## Cd₂Mg₂S₃Se [#25]
AM05 results
E_form: -0.9 eV atom⁻¹

## Zr₂CrN [#166]
PET-OMat-S (machine-learned potential) results
E_form: -0.6 eV atom⁻¹